DFT results

We ran r2SCAN+rVV10 with HSE06 band edges on a KPrTe₂ (101̄1) (R3̄m)/InAs (110) (F4̄3m) stack (remark: 4f levels left out) and found that its valence band lineup (KPrTe₂ measured from InAs) is -0.28 eV and its conduction band lineup (KPrTe₂ measured from InAs) is 1.03 eV.